DFT results

Task: estimate the r2SCAN, against HSE06's band edges result for a K interstitial in GaAlO3 in R-3.
Answer: donor ionization energy 0.75 eV and min(E_T − E_V, E_C − E_T) for the deepest defect level 0.75 eV

Task: estimate the DFT (HSE06) result for BiFeO4 in P2/c (start: HSE06).
Answer: HSE06 generalized Kohn–Sham gap underlying the G₀W₀ calculation 1.34 eV

In experiments on Bi2S3 (Pnma), the smallest direct gap is 1.7 eV (electrodeposited film) and the band gap is 1.3 eV (direct). In experiments on Bi2S3 (orthorhombic, Pnma), the density is 6.78 g/cm³ (298 K).
Task: estimate the HSE06+D3 result for bismuth trisulfide in R-3m.
Answer: calculated min. direct gap 1.11 eV, calculated band gap including spin-orbit coupling 0.40 eV, volumetric mass density 6.90 g cm⁻³ and energy above the lowest-energy combination of other phases 49 meV per atom

Task: estimate the r²SCAN result for Ba2Sr4C9 in C2/m.
Answer: E_form -0.15 eV/atom

Task: estimate the r2SCAN+U result for the (101) surface of Ni29Ir2O32 in Cm.
Answer: energy of adsorption of H2O at a metal or metalloid ion site -1.15 eV, energy of adsorption of NH3 at a metal or metalloid ion site -1.86 eV and H2O adsorption energy minus NH3 adsorption energy on a metal/metalloid cation 0.71 eV

Task: estimate the r2SCAN+U result for Ba2Fe2GeO7 in Cc.
Answer: incompressibility 69 GPa

Task: estimate the r²SCAN result for the PbCu16Zn8Si7Te32(1 1 0) surface in P-42m.
Answer: γ_surf 0.40 J/m^2

Task: estimate the r²SCAN result for the MgGaCrO4(1 1 0) surface in Imma.
Answer: γ_surf 1.46 J/m^2